DFT results

r²SCAN gives KCdFBrCl [Pm] (Pm order with 43% unlike pairs) an energy measured from that of the Pm ordering with an unlike-pair fraction of 57% of 1.569 meV atom⁻¹.